| formula | space group | method | RPA relative energy of the α-NaFeO2-type phase [meV atom⁻¹] | absolute RPA energy difference from the α-NaFeO2-type structure [meV atom⁻¹] |
|---|---|---|---|---|
| Cd2OTe | I-42d | the RPA on a second structure type (on r2SCAN's orbitals) | 225 | 225 |
| chalcopyrite cadmium germanium phosphide | I-42d | the RPA on a second structure type (on r2SCAN's orbitals) | 310 | 310 |